DFT results

r²SCAN+rVV10 run on orthorhombic (Pca2_1) HfO2(001) ferroelectric capacitor with Ti-terminated TiN(111) electrodes at zero bias, 8 cation planes thick, rock-salt TiN strained to fit the film, abrupt single-domain model, polarization counted from cubic fluorite, with 1/2 O removed and 1/2 N added for each outermost cation at its top interface (remark: not checked against measurements; a band edge is near the Fermi level in r2SCAN+rVV10, so carriers may spill into the film; electrons in the film probably pin an interface's barrier) finished: shift in the average of the top and bottom electron barriers on switching the polarization from down to up = -0.76 eV
PBEsol on r²SCAN+rVV10 geometries run on TiN/Al0.67Sc0.33N/TiN stack in short circuit ((0001)-oriented wurtzite film, Ti-terminated (111) electrodes), 8 cation planes thick, ordered alloy with zigzag chains of the rarer cation, rock-salt TiN strained to fit the film, abrupt single-domain model, with 1/3 N removed and 1/3 O added for each outermost cation at its top interface (remark: not checked against measurements; the electrode is strained by up to 5.6%; a band edge may be pinned at the Fermi level) finished: shift in the average of the top and bottom electron barriers on switching the polarization from down to up = -0.34 eV
TASK on r²SCAN+rVV10 geometries run on a shorted capacitor of wurtzite Al0.67Sc0.33N (0001) between Mo(110) electrodes, 8 cation planes thick, ordered alloy with zigzag chains of the rarer cation, bcc Mo strained to fit the film, abrupt single-domain model, with Al in place of all the outermost cations at its top interface (remark: not checked against measurements) finished: shift in the average of the top and bottom electron barriers on switching the polarization from down to up = -0.09 eV
PBEsol on r²SCAN+rVV10 geometries run on a shorted capacitor of polar (Pca21) Hf0.5Zr0.5O2 (001) between Si-ended CoSi2(001) electrodes, 8 cation planes thick, ordered alloy, fluorite-type CoSi2 strained to fit the film, abrupt single-domain model, polarization counted from cubic fluorite, with 1/2 O removed and 1/2 F added for each outermost cation at its top interface (remark: not checked against measurements; the electrode is strained by up to 5.1%) finished: shift in the average of the top and bottom electron barriers on switching the polarization from down to up = 0.34 eV, energy asymmetry between the polar states, E(Pup) − E(P_down) = -0.12 J m-2
RPBE on r²SCAN+rVV10 geometries run on a shorted capacitor of polar (Pca21) Hf0.5Zr0.5O2 (001) between O-ended IrO2(100) electrodes, 8 cation planes thick, ordered alloy, rutile IrO2 strained to fit the film, abrupt single-domain model, polarization counted from cubic fluorite, with 1/2 O removed for each outermost cation at its top interface (remark: not checked against measurements; an electrode reconstructed) finished: shift in the average of the top and bottom electron barriers on switching the polarization from down to up = 0.72 eV, energy asymmetry between the polar states, E(Pup) − E(P_down) = 0.13 J m-2
PBEsol on r²SCAN+rVV10 geometries run on ferroelectric o-phase (Pca21) HfO2 (001) layer between two grounded W (110) contacts, 8 cation planes thick, bcc W strained to fit the film, abrupt single-domain model, polarization counted from cubic fluorite, with 1 O removed for each outermost cation at its top interface (remark: not checked against measurements) finished: shift in the average of the top and bottom electron barriers on switching the polarization from down to up = -0.77 eV, energy asymmetry between the polar states, E(Pup) − E(P_down) = 0.49 J m-2
RPBE on r²SCAN+rVV10 geometries run on polar o-phase (Pca21) Hf0.5Zr0.5O2 (111) layer between two grounded Pt (111) contacts, 6 cation planes thick, ordered alloy, fcc Pt strained to fit the film, abrupt single-domain model, polarization counted from cubic fluorite, with 1 O added for each outermost cation at its top interface (remark: not checked against measurements; an electrode reconstructed) finished: shift in the average of the top and bottom electron barriers on switching the polarization from down to up = 0.23 eV
RPBE on r²SCAN+rVV10 geometries run on a shorted capacitor of polar (Pca21) HfO2 (111) between Ru(0001) electrodes, 6 cation planes thick, hcp Ru strained to fit the film, abrupt single-domain model, polarization counted from cubic fluorite, with 1/2 F added for each outermost cation at its top interface (remark: not checked against measurements) finished: shift in the average of the top and bottom electron barriers on switching the polarization from down to up = -0.24 eV, energy asymmetry between the polar states, E(Pup) − E(P_down) = -0.21 J m-2
RPBE on r²SCAN+rVV10 geometries run on orthorhombic (Pca2_1) Hf0.5Zr0.5O2(001) ferroelectric capacitor with Ti-terminated TiN(111) electrodes at zero bias, 8 cation planes thick, ordered alloy, rock-salt TiN strained to fit the film, abrupt single-domain model, polarization counted from cubic fluorite, with 1/2 O added and 1/2 H added for each outermost cation at its top interface (remark: not checked against measurements) finished: shift in the average of the top and bottom electron barriers on switching the polarization from down to up = 0.39 eV, energy asymmetry between the polar states, E(Pup) − E(P_down) = -0.21 J m-2
PBEsol on r²SCAN+rVV10 geometries run on ferroelectric o-phase (Pca21) Hf0.5Zr0.5O2 (001) layer between two grounded W (110) contacts, 8 cation planes thick, ordered alloy, bcc W strained to fit the film, abrupt single-domain model, polarization counted from cubic fluorite, with V in place of all the outermost cations and 1/2 O added for each outermost cation at its top interface (remark: not checked against measurements; sensitive to spin) finished: shift in the average of the top and bottom electron barriers on switching the polarization from down to up = 0.02 eV
PBEsol on r²SCAN+rVV10 geometries run on ferroelectric o-phase (Pca21) Hf0.5Zr0.5O2 (111) layer between two grounded Ru (0001) contacts, 6 cation planes thick, ordered alloy, hcp Ru strained to fit the film, abrupt single-domain model, polarization counted from cubic fluorite, with Pt in place of the metal of the electrode's first plane at its top interface (remark: not checked against measurements) finished: shift in the average of the top and bottom electron barriers on switching the polarization from down to up = -0.21 eV, energy asymmetry between the polar states, E(Pup) − E(P_down) = -0.43 J m-2
RPBE on r²SCAN+rVV10 geometries run on TiN/AlN/TiN stack in short circuit ((0001)-oriented wurtzite film, Ti-terminated (111) electrodes), 8 cation planes thick, rock-salt TiN strained to fit the film, abrupt single-domain model, with 2/3 N added for each outermost cation at its top interface (remark: not checked against measurements; an electrode reconstructed) finished: shift in the average of the top and bottom electron barriers on switching the polarization from down to up = -0.24 eV, energy asymmetry between the polar states, E(Pup) − E(P_down) = -2.53 J m-2
PBEsol on r²SCAN+rVV10 geometries run on a shorted capacitor of wurtzite Al0.67Sc0.33N (0001) between Ru(0001) electrodes, 8 cation planes thick, ordered alloy with zigzag chains of the rarer cation, hcp Ru strained to fit the film, abrupt single-domain model, with 1/3 N removed for each outermost cation at its top interface (remark: not checked against measurements) finished: shift in the average of the top and bottom electron barriers on switching the polarization from down to up = -0.41 eV, energy asymmetry between the polar states, E(Pup) − E(P_down) = 0.45 J m-2
TASK on r²SCAN+rVV10 geometries run on ferroelectric orthorhombic (Pca2_1) Hf0.5Zr0.5O2(001) sandwiched between RuAl(110) electrodes under short-circuit conditions, 8 cation planes thick, ordered alloy, CsCl-type RuAl strained to fit the film, abrupt single-domain model, polarization counted from cubic fluorite, with 1/2 O added for each outermost cation at its top interface (remark: not checked against measurements) finished: shift in the average of the top and bottom electron barriers on switching the polarization from down to up = -0.09 eV
TASK on r²SCAN+rVV10 geometries run on a shorted capacitor of polar (Pca21) Hf0.5Zr0.5O2 (111) between Ir(111) electrodes, 6 cation planes thick, ordered alloy, fcc Ir strained to fit the film, abrupt single-domain model, polarization counted from cubic fluorite, with 1/2 O removed and 1/2 F added for each outermost cation at its top interface (remark: not checked against measurements) finished: shift in the average of the top and bottom electron barriers on switching the polarization from down to up = 0.04 eV